{"formula": "PbCo2F6", "sg": "No. 162", "xc": "WC", "largest spin moment on one atom [μB]": 2.674}
{"formula": "YScGe2O7", "sg": "No. 5", "xc": "MACE-MPA-0+D3(BJ) (machine-learned potential)", "volume [Å³ per atom]": 13.3}
{"formula": "Pt2MnGa", "sg": "No. 225", "xc": "r2SCAN", "net moment [μB per atom]": 1.11}
{"formula": "La3Pd4Si4", "sg": "No. 71", "xc": "optB88-vdW", "remark": "doubtful: it includes the strain energy of another functional's geometry", "energy of formation [eV per atom]": -0.88}
{"formula": "VTe3", "sg": "Cmcm", "case": "at 2 GPa", "xc": "rev-vdW-DF2", "density of states within about 0.2 eV of the Fermi level [states/eV per atom]": 0.519}
{"formula": "TbRu2GeC", "sg": "No. 63", "xc": "PET-OMat-S (machine-learned potential)", "energy of formation [eV per atom]": -0.50}
{"formula": "zircon-type LuVO4", "case": "+3% biaxial strain in the (001) plane, other dimensions held", "xc": "PBEsol", "mean electron mass [electron masses]": 1.15}
{"formula": "HfSnGe2O8", "sg": "No. 12", "xc": "HSE06", "calculated band gap [eV]": 3.72}
{"formula": "K2PdS2", "sg": "No. 36", "xc": "PBEsol", "energy of formation [eV per atom]": -0.93}
{"formula": "E-phase TiNiSi", "case": "+1% uniaxial strain along [100]", "xc": "r2SCAN", "density of states within about 0.4 eV of the Fermi level [states/eV per atom]": 0.476, "energy relative to the unstrained cell [meV/atom]": 0.889, "uniaxial stress, positive in tension [GPa]": 2.396}
{"formula": "PdPt3Si4", "sg": "No. 2", "xc": "PET-OMat-S (machine-learned potential)", "volume [Å³ per atom]": 15.3}
{"formula": "Ir3Ge", "sg": "Pm-3m", "case": "on the lattice of Ni3Ge", "xc": "r2SCAN", "density of states within about 0.2 eV of the Fermi level [states/eV per atom]": 0.761, "mean Fermi velocity [10⁵ m/s]": 3.568, "shear modulus (Hill average) [GPa]": 300.3, "Young's modulus (Hill average) [GPa]": 813.3, "elastic constant C11 [GPa]": 1155, "elastic constant C12 [GPa]": 814.7}